Calculated properties

| crystal | symmetry | system | theory | electron work function [eV] |
|---|---|---|---|---|
| ZrTiIr(102) surface | No. 62 | - | r2SCAN meta-GGA | 3.2 |
| TaV3C2(010) surface | No. 74 | - | r2SCAN+rVV10 | 3.6 |
| GaZr3N4 | Pm-3m | (110) surface | r2SCAN+rVV10 | 2.6 |
| TiNiSi-type MnCoGe(112) surface | - | - | r2SCAN meta-GGA | 4.5 |
| Ni5Ge3(001) surface | No. 15 | without spin polarization | r2SCAN meta-GGA | 4.8 |
| Zr2PbN | P63/mmc | (0001) surface | r2SCAN meta-GGA | 4.7 |
| Mn3N(11-21) surface | No. 182 | - | r2SCAN meta-GGA | 4.1 |
| LiGdZn2Ge2(01-11) surface | No. 164 | - | r2SCAN meta-GGA | 3.4 |
| Mo3Se4 | R-3 | (3-1-21) surface | r2SCAN meta-GGA | 5.4 |
| V3W4Mo4(710) surface | No. 12 | - | r2SCAN meta-GGA | 4.4 |
| NbTeSe(001) surface | No. 11 | - | r2SCAN+D4 | 4.8 |
| Sc5As4Te(105) surface | No. 71 | - | r2SCAN meta-GGA | 3.8 |